Crystal & Case & Theory & Remark & Relative energy vs. surface N [eV] \\
\hline
atomic nitrogen incorporated interstitially in tetragonal MoSi2 just below its Si-terminated (112) facet & nitrogen overlayer of 4.8 atoms/nm² (4 per cell), most loosely bound atom at its most stable interstitial site 2.15–4.3 Å deep, others left adsorbed & rev-vdW-DF2 & this method missed its lab check on pure metals & 2.64 \\
subsurface N interstitial at the Al-terminated θ-CuAl2(001) surface & N adlayer at 5.5 at./nm² (4 at./cell), most weakly held atom buried at its energetically preferred site no more than 2.15 Å down, rest of the layer still on the surface & BEEF-vdW on rescaled rev-vdW-DF2 geometries & the same calculation in rev-vdW-DF2 missed its lab check on pure metals; a whole plane shifted sideways, so it may depend on the slab's size & 0.74 \\
subsurface interstitial N under the Ru(0001) surface & the most weakly bound atom of an adsorbed layer of 5.2 N atoms/nm² (3 per cell), with the others left on the surface, most stable site up to 2.15 Å deep & r2SCAN+rVV10 on rescaled rev-vdW-DF2 geometries & the same calculation in rev-vdW-DF2 missed its lab check on pure metals & 1.87 \\
subsurface interstitial N under the W(110) surface & the most weakly bound atom of an adsorbed layer of 5.3 N atoms/nm² (3 per cell), with the others left on the surface, most stable site 2.15 to 4.3 Å deep & r2SCAN+rVV10 on rescaled rev-vdW-DF2 geometries & the same calculation in rev-vdW-DF2 missed its lab check on pure metals & 3.01 \\